{"compound": "IrGe2", "space_group": "C2/m", "system": "193Ir Mössbauer spectroscopy", "method": "DFT-r2SCAN", "electric quadrupole splitting at the iridium nucleus [mm/s]": 2.07, "Vzz at the Ir nucleus [×10²¹ V/m²]": 13.2, "EFG asymmetry parameter η at the Ir site": 0.35}
{"compound": "BaSc3(BO3)4", "space_group": "R32", "method": "DFT-HSE06", "calculated smallest direct band-gap energy Eg,dir [eV]": 0.34}
{"compound": "HgCd(SeCN)4", "space_group": "I-4", "method": "DFT-r2SCAN", "Vzz at the Hg nucleus [×10²¹ V/m²]": 5.97, "EFG asymmetry parameter η at the Hg site": 0.00, "absolute value of eQV_zz/h at the mercury nucleus [MHz]": 55.8, "maximum mercury nuclear quadrupole resonance (NQR) frequency [MHz]": 27.9}
{"compound": "MoFeIr2", "space_group": "I4/mmm", "method": "DFT-r2SCAN", "Vzz at the Mo nucleus [×10²¹ V/m²]": 0.40, "absolute value of eQV_zz/h at the molybdenum nucleus [MHz]": 0.212, "maximum molybdenum nuclear quadrupole resonance (NQR) frequency [MHz]": 0.064}